Computed values

* AsH₃ on unpassivated GaAs(110), non-dissociative adsorption, θ = 0.74 nm⁻²: r²SCAN+rVV10 shortest As_ads–Ga_surf bond distance 2.63 Å, largest change in As-H bond length on adsorption -0.015 Å